First-principles data

compound  symmetry  theory  average volume per atom [A^3/atom]
trigonal intermetallic Pt$_2$Al$_3$  P-3m1  MS2  15.8